DFT results

At the HSE06 on r²SCAN geometries level, an In atom (bonded to 6 O; 3.91 Å from the defect) at an O vacancy (charge +2; the missing O was bonded to 1 In and 3 Zn; nearest metals Zn at 2.0 Å, In at 2.3 Å, Zn at 2.4 Å, Zn at 2.5 Å and In at 3.6 Å) in In-Ga-Zn oxide (amorphous, 5:1:6 metal atomic ratio) (remark: such values missed their lab check, which had only other elements; a learned potential made the glass; the sign means little, as η is near 1) shows a C_Q (e²qQ/h) of ¹¹⁵In of -183 MHz.
At the RPBE level, the Σ27 (552)[1-10] symmetric tilt grain boundary in bcc Ta (remark: the same calculation in r2SCAN missed its lab check; may depend on the cell's size) shows a specific grain boundary energy of 1.243 J/m^2.
At the r²SCAN-D4/SMD//B3LYP-D4 level, the aqueous cleavage of the Si-Si bond of SiF-Si across the dimer of a nine-atom cage cut from Si(100) and capped with H (a cluster model of silicon) by HF (3 extra explicit H2O, [etchant] = 1 M, associative pathway) (remark: this method missed its lab check) shows a ΔG(separated reactants → reactant complex) at 25 °C of 29.5 kJ mol⁻¹, a relative Gibbs energy of TS1 (Si-F bond forming and H transfer, 25 °C, separated reactants taken as zero) of 50.0 kJ mol⁻¹, a ΔG for forming the first intermediate, an adduct, from the separate reactants at 25 °C of 43.4 kJ mol⁻¹, a ΔG_TS2 (Si-Si breaking, T = 25 °C, relative to the free reactants) of 69.9 kJ mol⁻¹, a second-intermediate free energy referenced to the free reactants (bond broken, entering group bonded to the centre, 25 °C) of 59.1 kJ mol⁻¹ and a Gibbs energy ΔG of the post-reactive complex relative to the reactants at infinite separation (25 °C) of -63.8 kJ mol⁻¹.
At the ωB97X-D3(BJ) level, gaseous SH(OMe)⁻ (doublet, anion of: hydrido(methoxo)sulfur) shows a S–H distance (center to ligand) of 1.336 Å, a d(S–O) of 2.363 Å and a H–S–O angle of 80 °.
According to r²SCAN with half a core hole, an O atom (neighbours In at 2.11 Å (which has 6 O), In at 2.17 Å (6 O), In at 2.19 Å (5 O), Zn at 2.23 Å (5 O)) in In-Ga-Zn oxide (amorphous, 3:1:2 metal atomic ratio) (quenched structure 3, no defects, broadening of 1 eV, energy axis shifted so the ZnO peak matches experiment) (remark: such values missed their lab check; a learned potential made the glass) has an E_onset (O K-edge, σ = 0.25 Mb) of 531.04 eV, a center of gravity of the O K-edge absorption from 528 to 548 eV of 538.41 eV, an E_peak (O K-edge XAS, peak 1 of 4) of 533.2 eV, an absorption peak position E_peak at the O K edge (peak 2 of 4) of 535.7 eV, an O K-edge XANES peak position (peak 3 of 4) of 537.7 eV and a photon energy of the 4th of 4 absorption maxima at the oxygen K edge of 540.4 eV.
At the optB88-vdW//r²SCAN+rVV10 level, the reaction PhCOOH → C7H5O2* + H* (by O-H scission, opening one of the surface's Si-N bonds; PhCOOH = benzoic acid) on amorphous Si3N4 with surface densities of 4.3 NH2 and 4.3 NH per nm² (cell footprint 1.16 nm²) (remark: r2SCAN+rVV10 missed its lab check on barriers; its edge-sharing tetrahedra may be unusually reactive; one patch of a glass that a learned potential made; the saddle covers only part of the step; the slab has a lower form) shows a ΔE‡ (from the adsorbed state) of 0.51 eV and an ETS relative to the separated reactants of -0.76 eV.
According to ωB97M-V/SMD//B3LYP-D4 with no outer waters, [Zn(C2H3N4)(H2O)5]+ in water (octahedral, singlet, ligand bound by 1 ring N; ligand, in any protonation state: 3-amino-1,2,4-triazole) has a WBI(Zn–N_ring) of 0.19, a minimum zinc–water Wiberg bond index of 0.09 and a maximum Zn–OH₂ Wiberg bond index of 0.12.
According to DFT-HSE06, the C self-interstitial in 4H-SiC (4H polytype, charge +1, spin 1/2, about C1 symmetry, nucleus: C with 4 Si at 1.84 to 1.90 Å, 3.68 Å from the atom with the most spin, mean of 2 alike) has a ¹³C hyperfine tensor eigenvalue with the smallest absolute value of 14.6 MHz, a middle principal component of the carbon-13 HFC tensor (ordered by magnitude) of 14.7 MHz, a largest-magnitude principal value of the ¹³C hyperfine tensor of 24.9 MHz and a core contribution to A_iso(¹³C) of -3.18 MHz.